Calculated properties

cubic CuW (space group Pm-3m) | PBE | density of states N(E) averaged over approximately E<sub>F</sub> ± 0.2 eV 1.097 states/eV per atom | average Fermi velocity 3.882 10⁵ m/s
ZnGeO2 (space group C2/m) | rev-vdW-DF2 | E<sub>form</sub> -1.22 eV per atom
monoclinic ordered PdGe<sub>0.25</sub>Si<sub>0.75</sub> (space group Pm) | PET-OMat-S (machine-learned potential) | bulk modulus K 137 GPa
trigonal HfS<sub>4</sub>Sn (space group P-3m1), lattice parameters set to SnPtS<sub>4</sub> values | PET-OMAD-S+D3(BJ) (machine-learned potential) (remark: doubtful: it relaxed to a cell whose proportions differ from the given one's by over 8%; without LO-TO splitting) | highest-frequency Γ mode without LO–TO splitting 375 cm-1